crystal; system; method; remark; segregation energy from the film's middle (negative if favorable) [eV per Ge]
vacuum-separated ZrO₂ (001) slab containing 6 cation planes and constructed from the non-centrosymmetric orthorhombic structure (space group Pca2_1); c as the polar axis, 1×2 supercell of area 53 Å², positive and negative faces capped with 2 OH⁻ and 2 H⁺ respectively, 1 Zr replaced by Ge in the cation layer nearest the positive face; LDA on r²SCAN+rVV10 geometries; the same calculation in r2SCAN+rVV10 missed its lab check; -1.147